crystal & space group & case & method & remark & result \\
\hline
a shorted capacitor of wurtzite Ga0.67Sc0.33N (0001) between Ti(0001) electrodes & - & 8 cation planes thick, ordered alloy with zigzag chains of the rarer cation, hcp Ti strained to fit the film, single domain & r²SCAN+rVV10 & not checked against measurements & principal strain ε_min of the electrode constrained to the film lattice (negative if compressive) -2.2 %; electrode ε_1 (higher principal value, matched to film, tensile +) -2.2 % \\
pristine Cu(111) & - & ordered monolayer of the carboxylic acid C12H24O2 (R-COOH → RCOO* + ½ H2, R = undecyl), 5.21 molecules per nm², 2 per cell & BEEF-vdW on rev-vdW-DF2 geometries & this kind of calculation missed its lab check; such changes were mostly too negative & work function change upon coating -0.83 eV \\
bare Ru(0001) & - & reaction HfCp(NMe2)3 → Hf(C5H5)(NMe2)2* + NMe2* (HfCp(NMe2)3 = (cyclopentadienyl)tris(dimethylamido)hafnium) at a full inhibitor layer of butanoic acid (bound by nPrCOOH → C4H7O2* + ½ H2; 6.3 per nm²), less one molecule per cell,, 1.57 nm² cell & rev-vdW-DF2//r²SCAN+rVV10 & not checked against measurements; from a constrained structure, not a true saddle & apparent activation energy relative to the separated reactants 5.74 eV; energy barrier with respect to the adsorbed state 6.25 eV; change in transition-state energy due to the inhibitor (inhibited − uninhibited, most favorable site on each) 7.52 eV \\
AlH3(N(CH3)3) adsorbed on Al/Sc-terminated Al3Sc(111) & - & - & RPBE//rev-vdW-DF2 & the same calculation in rev-vdW-DF2 missed its lab check on binding energies; some starts fell apart, so it may be short-lived & harmonic Gibbs free energy of adsorption at 10 Pa and 200 °C 0.60 eV; harmonic Gibbs free energy of adsorption at 10 Pa and 300 °C 0.86 eV; harmonic Gibbs free energy of adsorption at 10 Pa and 400 °C 1.12 eV \\
gaseous FeOBr2 & - & name: dibromooxoiron & PBE0-D3(BJ)//ωB97X-D3(BJ) & - & ΔE(quintet → triplet) excluding zero-point energy 0.26 eV \\
V3Ga2N & #213 & r2SCAN structure & r2SCAN & a lower, magnetic state may exist & resistivity–mean free path product, constant-λ approximation 42.9 ×10⁻¹⁶ Ω m² \\
hydrogen interstitial defect in amorphous In-Ga-Zn oxide of metal composition In:Ga:Zn = 1:4:1 & - & 174-atom sample no. 7, Fermi level at the conduction band minimum, against ½H2 & HSE06 (relaxed in HSE06) & a learned potential made the glass; the activation energy is too high, to judge by measurements & E_f + E_m (lowest formation energy, long-range migration barrier), q = +1 0.64 eV \\
clean TiO2 anatase (101) & - & ordered monolayer of the thiol C4H10S (R-SH → RS* + H*, R = butyl, H* on a surface anion), 5.17 molecules per nm², 2 per cell & rev-vdW-DF2 & this kind of calculation missed its lab check; protons moved, so the layer isn't quite the equation's product & monolayer height, measured from the uncoated surface's highest atom to the molecules' highest atom with H omitted 6.4 Å \\
gas-phase dissociative electron attachment e⁻ + AcOtBu → CH3C(O)OC(CH3)2⁻ + CH3 & - & parent molecule: tert-butyl acetate & ωB97M-V//ωB97X-D3(BJ) & not checked against measurements & thermochemical threshold at 0 K 3.20 eV \\
Sc2Os5B4 & #55 & r2SCAN structure, axes c < a < b & r²SCAN + Boltzmann transport with a constant mean free path & this method missed its lab check; so anisotropic that a polycrystal's value can lie far from the mean & normal Hall coefficient at 295 K (low field along a, negative for n-type conduction) 10.9 ×10⁻¹⁰ m³/C; ordinary low-field Hall coefficient R_H for B ∥ b at 295 K (negative for electrons) -32.0 ×10⁻¹⁰ m³/C; low-field ordinary Hall coefficient R_H at 295 K for B ∥ c -12.2 ×10⁻¹⁰ m³/C; low-field ordinary Hall constant at 295 K, averaged over field directions (positive if hole-like) -11.1 ×10⁻¹⁰ m³/C \\
Si(100)-(2×1), with one Cl on each dimer atom & - & etch step (*O)(*Si)(*SiCl)SiCl + Cl2(g) → (*Si)(*SiCl)SiCl2 + *OCl (Cl2 breaking the Si-O back bond; O inserted in one of its back bonds), 1.18 nm² cell & r²SCAN+rVV10 & - & ΔZPE of reaction, from isolated reactants to product 0.01 eV \\
Sn in place of Ga with additional F near the interface of amorphous SiO2 atop amorphous InGaZnO4 in model 2 & - & 6.3 Å into the amorphous InGaZnO4 from interface 1 & HSE06 & one site in one model; includes a wider rearrangement of the stack; not checked against measurements & DFT reaction energy of passivation against F2 molecules, E_F at mid-gap in amorphous InGaZnO4 (negative values exothermic) -1.98 eV; DFT reaction energy of HF passivation with 1/2 H2 by-product, E_F at mid-gap in amorphous InGaZnO4 (negative values exothermic) 0.92 eV \\
amorphous indium gallium oxide with an atomic In:Ga ratio of 1:5 & - & Ga atom (with a share of the trapped electrons; neighbours O at 1.87, 1.95 and 2.02 Å; nearest metal Ga at 2.56 Å; 1.48 Å from the defect) at an O vacancy (charge 0; the missing O was bonded to 3 Ga; nearest metals Ga at 1.5 Å, Ga at 1.6 Å, Ga at 2.3 Å, In at 3.1 Å and Ga at 3.4 Å) & LAK ΔSCF on r²SCAN geometries & not checked against measurements; a learned potential made the glass & ΔE_B(Ga 2p) with respect to the pristine-film Ga average -0.34 eV \\
In2O3 with an amorphous structure & - & O atom (bonded to 3 In; to 4 In without the defect; 1.78 Å from the defect) at an O vacancy (charge +2; the missing O was bonded to 4 In; nearest metals In at 2.1 Å, In at 2.2 Å, In at 2.9 Å, In at 3.0 Å and In at 3.9 Å) & r2SCAN & such values missed their lab check; a learned potential made the glass & nuclear quadrupole coupling constant C_Q of ¹⁷O 5.88 MHz; EFG tensor asymmetry 0.26 \\
h-BN & P63/mmc & C on B's site, at the measured lattice, charge 0, spin 1/2, about C3v symmetry, nucleus: N with 3 B at 1.44 to 1.45 Å, 3.24 Å from the atom with the most spin & HSE06 & - & ¹⁴N A-tensor eigenvalue of smallest magnitude 0.55 MHz; nitrogen-14 hyperfine interaction tensor eigenvalue with the middle absolute value 0.55 MHz; largest-magnitude principal component of the nitrogen-14 hyperfine interaction 1.10 MHz; part of the ¹⁴N hyperfine constant a_iso due to core-electron spin polarization -0.03 MHz \\
cyclo[CH(SiI3)CHCHCHCH] adsorbed on the Ni-terminated (100) surface of δ-Ni2Si (lattice axes b < a < c) & - & - & optB88-vdW//rev-vdW-DF2 & the same calculation in rev-vdW-DF2 missed its lab check & adsorption energy (negative values indicate binding) -2.63 eV; formation energy referenced to gas-phase HI, SiH4, CH4 and H2 1.09 eV \\
reaction GeH2(GeH3)-GeH3 + OH⁻ (Ge-Ge cleavage, aqueous, Ge cluster model) & - & 3 further explicit waters, etchant at 1 mol/L, direct path with no adduct & LC-ωPBE-D3(BJ)/SMD//B3LYP-D4 & this method missed its lab check; ωB97M-V's barriers for Ge and SiGe are far above those from measured etch rates & ΔG‡(25 °C, largest rise from reactants or any earlier minimum) 120.1 kJ/mol; log10 of the pseudo-first-order Eyring rate constant per bond in s⁻¹ at 25 °C and 1 mol/L etchant -8.3 \\
dissociation step MoO((CH3)3CN)(ad) → MoO(ad) + (CH3)3CN(ad) on the Mo(321) slab & - & - & r²SCAN+rVV10//rev-vdW-DF2 & this method puts whole depositions too far uphill & surface reaction energy ΔE, each adsorbate in its own cell 0.04 eV \\
clean (100)-oriented TiN surface & - & reaction AlMe2(OiPr) → C5H12AlO* + H* (by C-H scission, with the H going to the surface's N; AlMe2(OiPr) = isopropoxodimethylaluminium), 1.16 nm² cell, gas at 10 Pa & transition-state theory on rev-vdW-DF2//r²SCAN+rVV10 & this method missed its lab check on sticking probabilities & log k (base 10, k in s⁻¹) for the surface reaction from the adsorbed state at 250 °C -0.1 \\
PH adsorbed on Pt(111) & - & - & rev-vdW-DF2 & this method missed its lab check & E_f (vs. PH3(g), H2(g)) -2.33 eV \\
Σ43 (335)[1-10] symmetric tilt grain boundary in fcc Au & - & - & r2SCAN & not checked against measurements & bulk cleavage energy on the grain boundary planes 1.93 J m-2 \\
monoclinic HfO2 & P21/c & Rh on Hf's site, net spin 1 μB at charge 0 and 0 μB at charge -1 & HISS + one-dimensional multiphonon theory with HSE06 coupling & the host also self-traps holes; from an extrapolated curve; other routes probably dominate; such values missed their lab check badly, and real capture can be far faster & direct multiphonon-emission cross section for valence-band hole capture at 300 K, q = -1 4.5e-19 cm² \\
HfAuGa & P-6m2 & r2SCAN structure & LAK & - & a-axis ρ₀λ figure of merit in the constant-mean-free-path approximation 42.6 ×10⁻¹⁶ Ω m²; ρλ along the c axis at constant λ 38.4 ×10⁻¹⁶ Ω m²; resistivity × mean free path (constant MFP, based on direction-averaged conductivity) 41.1 ×10⁻¹⁶ Ω m² \\
antiparallel bilayer of SnSe2 on GaSe sliding from AbbA BaC to AbbA CbA stacking & - & sites lettered from the bottom, anions in capitals, strained to a common lattice & r²SCAN+rVV10 & not checked against measurements & lattice constant 3.780 Å; biaxial strain ε applied to the GaSe layer 0.79 %; biaxial strain ε applied to the SnSe2 layer -0.92 %; Δ(V_vac,top − V_vac,bottom) 13.6 mV; switchable 2D polarization (half the absolute change in out-of-plane dipole moment per unit area) 0.060 pC/m; interlayer binding energy (in AbbA CbA stacking) 15.44 meV/Å² \\
the gas-phase reaction AuMe3(PMe3) + H2O → AuMe2(OH)(PMe3) + CH4 & - & - & PBE0-D3(BJ) & - & size of the imaginary frequency along the reaction coordinate at the transition state 672 cm⁻¹; O-H distance of the breaking bond at the TS 1.485 Å; Au-C distance of the breaking bond at the TS 2.456 Å; d_TS(C-H), forming bond 1.240 Å; d_TS(Au-O), forming bond 2.610 Å \\
fourth transition state in the aqueous cleavage of the Si-N bond of Si(NHSiH3)F2-NHSiH3 (a cluster model of silicon nitride) by water (helped by H3PO4) & - & 3 further explicit waters, etchant at 1 mol/L, associative path; at this point: Si-O forms & B3LYP-D4/C-PCM & - & r(Si–N_leaving) 1.892 Å; imaginary frequency magnitude 80 cm⁻¹; Si···O distance for the bond being formed 2.964 Å; ∠(forming bond, bond to LG) 97 degrees \\
a bilayer of α-In2Se3-type Ga2Se3 (fourfold side down) in AbBcA AcCbA stacking & - & sites lettered from the bottom, anions in capitals & r²SCAN+rVV10 & not checked against measurements & energy relative to AbBcA BaAcB stacking 76.32 meV per unit cell; d_int (distance between the layers' facing atomic planes) 3.959 Å; potential step ΔV (upper minus lower vacuum) -2513.0 mV \\
(001)-oriented polar orthorhombic HfO2 (space group Pca2_1) between short-circuited nitrogen-terminated ZrN(111) electrodes & - & 8 cation planes thick, rock-salt ZrN strained to fit the film, abrupt single-domain model, polarization counted from cubic fluorite, planes counted from the interface that the polarization points away from & r²SCAN+rVV10 & not checked against measurements; the electrode is strained by up to 6.9%; an electrode reconstructed & out-of-plane polar offset Δz(cation–anion) at cation plane 2 0.41 Å; out-of-plane polar offset Δz(cation–anion) at cation plane 3 0.34 Å; out-of-plane polar offset Δz(cation–anion) at cation plane 4 0.35 Å; out-of-plane polar offset Δz(cation–anion) at cation plane 5 0.35 Å; out-of-plane polar offset Δz(cation–anion) at cation plane 6 0.36 Å; out-of-plane polar offset Δz(cation–anion) at cation plane 7 0.37 Å \\
gas-phase protolysis WH2Cp2 + HCOOH → WH(HCOO)Cp2 + H2 & - & - & r²SCAN-D4//ωB97X-D3(BJ) & the same calculation in ωB97M-V missed its lab check on activation energies & 298 K activation enthalpy for the singlet channel measured from the separated-reactant asymptote 135.2 kJ/mol \\
Hf3Nb2Ga3 & #193 & r2SCAN structure & HSE06 & - & ballistic conductance per unit area across the (0001) plane 0.237 ×10¹⁵ S/m²; ballistic conductance per unit area across the (10-10) plane 0.205 ×10¹⁵ S/m²; ballistic conductance per unit area across the (11-20) plane 0.208 ×10¹⁵ S/m²; ballistic conductance per unit area across the (10-11) plane 0.249 ×10¹⁵ S/m² \\
ZrN & #225 & Pt_Zr, rich limits set by the pure elements or spontaneous vacancies, ignoring other compounds & optB86b-vdW on r²SCAN geometries & not checked against measurements & heat of solution of bulk platinum at the Zr-rich limit 5.16 eV; heat of solution of bulk platinum at the N-rich limit 2.34 eV \\
isolated system of one neutral nitrogen atom and one neutral calcium atom & - & lowest electronic state found, relative to the separate atoms & scalar-relativistic r²SCAN & not checked against measurements & energy relative to the separated atoms at R = 1.5 Å 0.008 eV; energy relative to the separated atoms at R = 1.6 Å -1.010 eV; energy relative to the separated atoms at R = 1.8 Å -1.808 eV \\